DFT results

Formula; Space group; Functional; Volume [Å³/atom]
trigonal Al1 F6 Ga1 V1; P312, No. 149; r2SCAN+U; 14.7
tetragonal Fe2 Mn1 V1; P4/mmm, No. 123; DFT (r2SCAN); 12.2
orthorhombic Al5 Pt3 Zr2; Cmc2₁, No. 36; DFT (r2SCAN); 16.9
rhombohedral Ga1 Ir3 La2; R3̄m, No. 166; DFT (r2SCAN); 19.1
orthorhombic Fe1 Ga4 Rh1 Y2; Amm2, No. 38; DFT (r2SCAN); 17.9
monoclinic Mo3 Si4 Tm2; P2₁/c, No. 14; DFT (r2SCAN); 16.4
rhombohedral Cu3 Mg2 Si1; R3̄m, No. 166; DFT (r2SCAN); 14.0
CuScSnTe3; C2/m; r2SCAN+rVV10; 27.0
monoclinic Ge4 Pd2 Sr3; C2/m, No. 12; DFT (r2SCAN); 24.6
orthorhombic Cu1 Ni14 Pd1; Amm2, No. 38; DFT (r2SCAN); 10.9
ZnGaAl4; Cmcm; DFT (r2SCAN); 16.9
orthorhombic Mo5 Ni1 Rh6; Immm, No. 71; DFT (r2SCAN); 14.1